We ran r2SCAN with HSE06 band edges on Zn_i in BeO4Zn3 (space group Pmn21, no. 31) (in the growth that favours it most) (remark: further charges may be stable) and found that its formation energy with Fermi level in mid gap is 1.45 eV.
We ran r2SCAN with HSE06 band edges on Y_i in O6ScY3 (space group Cmc21, no. 36) (in the growth that favours it most) (remark: further charges may be stable) and found that its formation energy with Fermi level in mid gap is -0.27 eV.